r²SCAN, of the electrons alone, at long wavelengths gives Li3ErI6 (lithium erbium iodide) (C2, #5) a Δn of 0.051 and a refractive index of 1.995.

r2SCAN predicts that manganese chromite (Fd-3m, #227) has a maximum local moment m_max of 3.93 Bohr magnetons, a saturation magnetization of 0.31 T and an energy advantage of parallel spin alignment over the best alternative arrangement of -46 meV per magnetic atom. Measurements on it find a saturation moment per atom of 0.171 μB (spinel, net moment below Curie temperature, conical spiral structure).

r2SCAN predicts that a (0 2 3)-oriented surface of Nb3BeC (niobium beryllium carbide) (Cmcm, #63) has a specific surface energy of 2.78 J/m^2.

phonons alone in r²SCAN, at 300 K predicts that the Ca-Ag-Ga compound CaAgGa (Pnma, #62) has a conduction-electron mean free path at room temperature calculated with r2SCAN plus any correction for spin-orbit interaction of 7.3 nm and a ρ_ph(300 K) of 27.82 uOhm cm.

r²SCANh, of the electrons alone, at long wavelengths predicts that F1 O7 Ta3 (Cmmm, #65) has a Δn of 0.374 and a refractive index of 2.190.

Boltzmann equation in r²SCAN+U predicts that Ba1 Li2 Mn1 O8 V2 (P-3, #147) (remark: without scattering by spins) has a ratio of the largest to the smallest principal lattice thermal conductivity at room temperature in r2SCAN with a Hubbard U correction of 1.15, a smallest eigenvalue of the κ_lat tensor (r2SCAN+U, T = 300 K) of 2.81 W/(m·K) and a directionally averaged κ_L at room temperature (BTE, r2SCAN+U) of 3.10 W/(m·K).

r2SCAN gives the (0 1 0) Cu1 P1 S5 Ti1 surface (P-1, #2) an E_vac − E_VBM of 6.04 eV.

Boltzmann equation in r²SCAN gives gadolinium zirconate (Fd-3m, #227) a ⟨Γ/ω⟩ (phonon BTE, r2SCAN, 300 K) of 11.73 %.

the Bethe-Salpeter equation for an X-ray absorption spectrum (on r²SCAN's bands) predicts that Al2 C3 N6 (R-3c, #167) has a N K-edge XANES first-peak cross section (BSE) of 2.41 Mb.

r2SCAN predicts that a (0 0 1)-oriented surface of Mg-Zr compound MgZr8 (I4/mmm, #139) has a specific surface energy of 1.50 J/m^2.

r²SCAN+rVV10 predicts that As1 In1 Se1 Zn1 (Pmn21, #31) has a calculated E_g of 0.67 eV.

r²SCAN+rVV10 predicts that a (1 1 3)-oriented surface of BaAg4Te3 (barium silver telluride) (Cmcm, #63) has a specific surface energy of 0.47 J/m^2.